hexagonal BaCu₃Ge₂ (space group No. 191) by DFT-r2SCAN → heat of formation -0.07 eV atom⁻¹